Calculated properties

Task: estimate the PBEsol on HSE06 geometries result for the Ti-H pair (Ti(Ga)–H(i)) in monoclinic Ga2O3 (charge +1, spin 1/2, on the Ga site with 6 O at a mean 2.00 Å, about C1 symmetry, nucleus: Ga with 6 O at 1.92 to 2.13 Å, 3.19 Å from the atom with the most spin).
Answer: e²qQ/h for ⁶⁹Ga 18.2 MHz and Voronoi atomic spin population ρ 0.009 electrons

Task: estimate the r2SCAN+rVV10 result for a free-standing rhombohedral (R3) HfO2(111) slab with 5 cation layers (indexed on a 5.1 × 5.1 × 5.1 Å cell, with 4 H2O taken up on each face per 44 Å² cell, faces named by its polarization as cut) (remark: not checked against measurements; the film left that phase as it relaxed, and what it became depends on the search).
Answer: relative change in interlayer spacing from the bulk value for cation layers 4 and 5 (layer 1 at the positive face of the polarisation) 2.7 %

Q: What does rev-vdW-DF2 give for CHCHCHCC adsorbed on Al/Cu-terminated η2-CuAl(001) (axes b < c < a) (remark: the surface itself rearranges)?
A: The minimum adsorbate–surface C–Al distance is 1.93 Å, the minimum adsorbate–surface C–Cu distance is 1.94 Å, the r_max(C–C), adsorbate-internal bonds is 1.48 Å and the intra-adsorbate C–H bond length is 1.10 Å.

Q: What does ωB97M-V//r2SCAN+rVV10 give for the reaction Mn(SCH3)2* → Mn vacancy + Mn(SCH3)2(g) at a top Mn atom (originally bonded to 5 Cl) on MnCl2(10-14) facet (1.58 nm² cell) (remark: not checked against measurements)?
A: The desorption energy of the etching product is 3.79 eV.